Calculated properties

Ru [P63/mmc], Cu-Cu pair (Cu on Ru's site), 96-site supercell, 2.63 Å apart, on lattice sites 2.65 Å apart, sharing 4 host neighbours; RPBE on rescaled r²SCAN geometries (remark: the same calculation in r2SCAN missed its lab check on indium's pairs in Cu and Ag); binding energy (positive for attraction) 0.217 eV
beta-Ga2O3 [C2/m], Pd on Ga's site, charge -1, spin 1, on the Ga site with 6 O at a mean 2.00 Å, about Cs symmetry, nucleus: Ga with 4 O at 1.84 Å, 3.29 Å from the atom with the most spin; r²SCAN on HSE06 geometries (remark: the isotropic part lacks core polarization; in a test radical the isotropic part was over 25% off the all-electron value); A_iso(⁶⁹Ga) -4.49 MHz; ⁶⁹Ga anisotropic hyperfine parameter b (A∥ = a + 2b) -0.33 MHz
Si(001)-(2×1) surface terminated with hydrogen except at the reaction site, band of the Si-Si stretch of SiH3 bonded to Si (mixed with the motion of the slab's own bonds; one mode per cell) at the reacting site after the step SiH3CH3(g) → SiH3* + CH3* (at the two atoms of one dimer (bare Si and bare Si)), 2.4 nm² cell; DFT-PBEsol (remark: not checked against measurements; the product may have lower forms); IR band intensity per simulation cell (electric field along the surface normal) 0.3 km/mol
amorphous oxide of In and Zn in the atomic ratio 5:1, O atom (bonded to 4 In; 3.28 Å from the defect) at an O vacancy (charge +2; the missing O was bonded to 3 In and 1 Zn; nearest metals In at 2.2 Å, In at 2.3 Å, Zn at 2.7 Å, In at 2.7 Å and In at 3.4 Å); HSE06 on r²SCAN geometries (remark: such values missed their lab check; a learned potential made the glass); oxygen-17 quadrupolar coupling C_Q -2.41 MHz
atomic H adsorbed on Co/Si-terminated CoSi(100) precovered with 3.2 Me-amd per nm², 1.56 nm² cell, Me-amd: N,N'-dimethylacetamidinate; optB88-vdW//rev-vdW-DF2 (remark: the same calculation in rev-vdW-DF2 missed its lab check on clean surfaces; the layer rearranges into a lower form than its reference); E_form (ref. H2(g)) -0.36 eV
isolated Cr adatom at the B-type step (triangular microfacet) on Ag(111); DFT-PBEsol (remark: the same calculation in r2SCAN+rVV10 missed its lab check on barriers); energy barrier for adatom hops across the upper terrace 0.039 eV; E_a for hopping along the step foot 0.277 eV; step-down diffusion barrier via the hopping mechanism, relative to the upper-edge site 0.470 eV; ES barrier for descent by hopping, E_saddle(step) − E_saddle(terrace) 0.436 eV; step-edge exchange barrier for downward transport, referenced to the adatom at the upper edge 0.160 eV; saddle-point energy for step descent by exchange relative to the terrace-diffusion saddle point 0.125 eV
amorphous Ga-Zn oxide (Ga:Zn = 1:5), Zn atom (bonded to 4 O; 3.84 Å from the defect) at an O vacancy with one H 2.1 Å away (charge -1; as H on metal; the missing O was bonded to 1 Ga and 2 Zn; the metals nearest to the vacant site are Ga at 1.4 Å, Zn at 1.7 Å, Zn at 1.7 Å, Zn at 2.9 Å and Ga at 3.2 Å); DFT-r2SCAN (remark: not checked against measurements; a learned potential made the glass; metals trap two of the electrons, and in HSE06 such forms are almost never as stable as charge +1; without the cell's charged background, about 0.2 eV higher per unit of positive charge; with the core hole its sign may differ); initial-state ΔBE(Zn 1s) vs. the Zn mean in the defect-free film -0.34 eV; change in the atom's initial-state Zn 1s binding energy on introducing the defect -0.01 eV
amorphous indium gallium zinc oxide with an atomic ratio of In:Ga:Zn = 1:3:2, O atom (bonded to 1 In, 1 Ga and 2 Zn at 1.95 to 2.13 Å), defect-free, quenched sample 8; r²SCAN with semicore states (remark: such values missed their lab check; a learned potential made the glass); oxygen-17 quadrupolar coupling C_Q 2.61 MHz
amorphous In-Zn oxide (In:Zn = 1:3), Zn atom (bonded to 4 O at 1.94 to 2.04 Å), defect-free, quenched sample 7; r²SCAN with semicore states (remark: such values missed their lab check; a learned potential made the glass); ⁶⁷Zn quadrupole coupling C_Q (eQV_zz/h) 18.2 MHz
Ti–O bond scission in Ti(OH)3-OTi(OH)3, a molecular model of TiO2, via acidic hydrolysis with H3O⁺ in water, 6 further explicit waters, etchant at 1 mol/L, hydrolysis; B3LYP-D4/C-PCM (remark: this method missed its lab check; the metal has fewer neighbors than in many solids, so may react far more easily than its film; the metal may hold too few waters; ωB97M-V's barriers on metals are below measured ones; forms with a further bridge, which can be much lower, were left out); free energy difference at 25 °C between the two points that fix the ωB97M-V barrier (upper minus lower) 33.0 kJ/mol
SiH3CH3* → CH3* + SiH3* on tetragonal WSi2(112) (Si-terminated) with 4.0 N(CH3)2/nm² preadsorbed, 1.24 nm² cell; rev-vdW-DF2 (remark: not checked against measurements); reaction energy with each species adsorbed separately -0.44 eV
Ta in place of one Si atom 0.4 Å below the Sc-terminated ScSi(010) surface, axes c < a < b; BEEF-vdW on rescaled rev-vdW-DF2 geometries (remark: the same calculation in rev-vdW-DF2 missed its lab check on pure metals); E_f(Ta_Si) with respect to solid Ta and Si 3.65 eV
Mo(C6H6)2* dissociation into Mo(C6H6)* and C6H6* on H-precovered Mo(321) (10.8 H/nm²), 1.67 nm² cell; harmonic transition-state theory on rev-vdW-DF2 (remark: this method missed its lab check on clean surfaces' barriers; an adsorbate's ring lies on the surface, and has nearly left its metal; no saddle, and the path may rise further; may be too fast, as any rise to the separated fragments isn't counted); log10 k_fwd (s⁻¹) at 200 °C 9.1; log10 k_fwd (s⁻¹) at 300 °C 9.8; log10 k_fwd (s⁻¹) at 400 °C 10.3
wurtzite GaN [P63mc], Mn on Ga's site next to a vacancy of Ga, in its lowest form at each charge; DD-r²SCAN (remark: the spin is unsure; not checked against measurements); donor level (0/+1) above E_v 1.17 eV; rate of change with pressure of E_T − E_V for the (+1/0) level 11 meV/GPa; shift per unit pressure of the (+1/0) trap depth measured from the conduction band edge, E_C − E_T 26 meV/GPa
amorphous In-Ga-Zn oxide (In:Ga:Zn = 1:3:6), Ga atom (bonded to 4 O; 3.94 Å from the defect) at an O vacancy (charge +2; the missing O was bonded to 2 Ga and 1 Zn; nearest metals Ga at 1.6 Å, Ga at 2.0 Å, Zn at 2.4 Å, Ga at 3.3 Å and Zn at 3.3 Å); DFT-r2SCAN (remark: not checked against measurements; a learned potential made the glass; includes a lasting rearrangement of the glass; without the cell's charged background, about 0.2 eV higher per unit of positive charge; with the core hole its sign may differ); initial-state ΔBE(Ga 1s) vs. the Ga mean in the defect-free film 0.70 eV; change in the atom's initial-state Ga 1s binding energy on introducing the defect 0.69 eV
amorphous indium gallium zinc oxide with an atomic ratio of In:Ga:Zn = 1:2:1, O atom (bonded to 2 Ga and 1 Zn; to 2 Ga and 2 Zn without the defect; 2.73 Å from the defect) at an O vacancy holding two H (charge +2; as one H on metal and a hydroxyl; the missing O was bonded to 2 Ga and 1 Zn; nearest metals Ga at 1.6 Å, Zn at 2.7 Å, Ga at 2.8 Å, Ga at 2.8 Å and Ga at 3.1 Å); LAK on r²SCAN geometries (remark: such values missed their lab check; a learned potential made the glass); oxygen-17 quadrupolar coupling C_Q 3.52 MHz
(001)-oriented monoclinic HfO2 on amorphous SiO2, O atom (bonded to 1 Si at 1.57 Å and 1 Hf at 1.96 Å with an angle of 158°; 4.3 Å from the defect's centre; 0.8 Å into the amorphous SiO2 from the interface) at interstitial H (charge -1; 0.5 Å into the amorphous SiO2 from the interface) in a stack; PBEsol ΔSCF on HSE06 geometries (remark: atoms' shifts narrowly missed their lab check; one small model of the interface); XPS binding-energy shift of O 1s from the same atom's defect-free value -0.24 eV; O 1s binding-energy shift excluding final-state screening, vs. the same atom with no defect -0.25 eV; final-state contribution to the O 1s core-level shift relative to the same atom without the defect 0.01 eV
product complex of the gas-phase ligand exchange Rh(hfac)(CO)2 + SiH2Cl2 → RhH(CO)2 + SiHCl2OC(CF3)(CHC(CF3)(O)), singlet; hfac: hexafluoroacetylacetonate; PBE0-D3(BJ)//ωB97X-D3(BJ) (remark: not checked against measurements); enthalpy relative to the separated reactants at 298 K 16.1 kJ/mol
fluorinated m-HfO2(-111) (18.3 F/nm²), one impact of a neutral 25 eV Kr atom, incident along the normal, on a line that passes 1.14 Å from F 1.0 Å above the top and 1.30 Å from Hf 0.5 Å below the top, slab at 0 K, depths below the host's highest atom, negative above it; r²SCAN molecular dynamics (remark: the total energy wasn't well conserved; one trajectory, not a mean); instantaneous slab kinetic energy (t = 55.2 fs) 8.39 eV; instantaneous slab kinetic energy (t = 74.2 fs) 8.16 eV; instantaneous slab kinetic energy (t = 134.2 fs) 7.86 eV; instantaneous slab kinetic energy (t = 181.8 fs) 8.39 eV; instantaneous slab kinetic energy (t = 205.8 fs) 9.23 eV; instantaneous slab kinetic energy (t = 253.8 fs) 9.08 eV
aqueous conversion of [Pb(C3H4N2)2(H2O)2]²⁺ (distorted seesaw, singlet, ligand bound by 2 ring N, protonated at ring N ×2) to [Pb(C3H4N2)2(H2O)3]²⁺ (square pyramidal, singlet, ligand bound by 2 ring N, protonated at ring N ×2), balanced by liquid water; ligand, in any protonation state: imidazole; LC-ωPBE-D3(BJ)/SMD//B3LYP-D4 with no outer waters (remark: not checked against measurements); standard ΔG at 25 °C 8.0 kJ/mol
fourth intermediate in the aqueous cleavage of the Si-N bond of Si(NH2)F2-NHSiH3 (a cluster model of silicon nitride) by H2PO4⁻, 3 further explicit waters, etchant at 1 mol/L, associative path; at this point: adduct; B3LYP-D4/C-PCM; Si–N distance to the leaving group 1.953 Å
interstitial Na in amorphous HfAl2O5, Fermi level at mid-gap; HSE06 on r²SCAN geometries (remark: not checked against measurements; a learned potential made the glass); equilibrium charge state 1 e
a-InGaZnO4 with 6.9 surface OH sites per nm², loss peak (mostly the O-H stretch of weakly hydrogen-bonded OH bonded to Ga) in the infrared difference spectrum (after less before, reacting groups only, field normal to the surface, 20 cm-1 line width) of the step O-H* + SiMe3(NMe2) → O-SiMe3* + HNMe2, 1.2 nm² cell; r²SCAN+rVV10 (remark: such values missed their lab check in r2SCAN+rVV10; one small patch, and a learned potential made the glass; the product may have lower forms); band position (harmonic approximation) 3688 cm⁻¹
hydroxylated wurtzite ZnO(0001), with 5.6 bridging OH per nm², N atom (in C6H16NSi; bonded to 2 C and Si) of reacted SiH3(NiPr2) (split into C6H16NSi (on O) and H (on Zn)), coverage 0.92 per nm²; HSE06 ΔSCF on r²SCAN+rVV10 geometries (remark: not checked against measurements; the slab has an unscreened polarization field; other products may be lower); shift in N 1s binding energy from that of N bonded to 2 C and Si in SiH3(NiPr2) vapor -2.05 eV
amorphous indium gallium zinc oxide with an atomic ratio of In:Ga:Zn = 10:1:1, O atom (neighbours In at 2.05 Å (which has 6 O), In at 2.10 Å (5 O), In at 2.10 Å (5 O); 2.07 Å from the defect) at an O vacancy (charge +2; the missing O was bonded to 3 In; nearest metals In at 1.8 Å, In at 2.4 Å, In at 2.5 Å, In at 3.2 Å and In at 3.3 Å), 1 eV broadening, energy scale calibrated to ZnO's measured peak; LAK with a full core hole on r²SCAN geometries (remark: such values missed their lab check; a learned potential made the glass); photon energy at which the O K-edge absorption cross section first reaches 0.25 Mb 530.95 eV; absorption-weighted mean photon energy ⟨E⟩ at the O K edge from 528 to 548 eV 538.69 eV; position of the 1st of 6 absorption peaks at the O K edge 532.0 eV; energy of the 2nd of 6 peaks in the O K-edge XANES 534.2 eV; oxygen K-edge NEXAFS peak position (3rd peak out of 6) 537.2 eV; position of the 4th of 6 absorption peaks at the O K edge 541.0 eV
N_O near the a-SiO2/a-InGaZnO4 interface, 6.5 Å into the amorphous InGaZnO4 from interface 1, at a site bonded to 1 Ga + 1 In + 1 Zn; DFT-r2SCAN (remark: one site in one model; a metastable level in HSE06; the glass itself may hold the carrier; includes a wider rearrangement of the stack; not converged with the cell's size; an unsure charge correction; the same calculation in HSE06 missed its lab check); (+3/+2) charge transition level above the VBM of amorphous InGaZnO4 1.06 eV
gaseous Ge(vinyl), name: vinylgermanium; binary-encounter-Bethe (BEB) theory on G0W0 levels//ωB97X-D3(BJ) (remark: this method missed its lab check); maximum total electron-impact ionization cross section 9.71 Å²
SiH2Cl2* → SiH2Cl* + Cl* on Si-terminated NbSi2(10-12) with 13.7 Si/nm² preadsorbed, 1.53 nm² cell; optB88-vdW//rev-vdW-DF2 (remark: not checked against measurements; the surface itself rearranges; the layer has a lower arrangement that the search missed); reaction energy with each species adsorbed separately -1.09 eV
gas-phase ion-pair formation e⁻ + Te(NEtMe)2 → Te(NEtMe)⁻ + NEtMe⁺ (rearranged) + e⁻; PBE0-D3(BJ)//ωB97X-D3(BJ) (remark: not checked against measurements); thermochemical onset at 0 K 5.34 eV
α-quartz SiO2 [P3_221, trigonal], P at the Si position next to S at the O position (PSi–SO), charge 0, spin 1/2, about C1 symmetry, nucleus: O with 1 P at 1.59 Å and 1 Si at 1.64 Å, 1.59 Å from the atom with the most spin; r²SCAN on HSE06 geometries (remark: this charge is never the stable one; in a test radical the isotropic part was over 25% off the all-electron value); a_iso(¹⁷O) -12.3 MHz; axial component of the ¹⁷O hyperfine tensor, (A∥ − A_iso)/2 -2.78 MHz
gaseous InBr3(py), name: tribromo(pyridine)indium; binary-encounter-Bethe (BEB) theory on G0W0 levels//ωB97X-D3(BJ) (remark: not checked against measurements); incident electron energy at maximum ionization cross section 68 eV
an In dangling bond (backed by two P and one O) near the interface of Al2O3 on In-terminated InP(001), 0.4 Å into the InP from interface 2, the lower cation-terminated (001) face of InP against Al2O3, total charge 0, reaction: In-H + H′2 → In-H′ + HH′; DFT-r2SCAN (remark: one path at one site in one model; the products have a lower arrangement; not checked against measurements); reverse barrier 0.41 eV; total-energy change from initial to final state 0.23 eV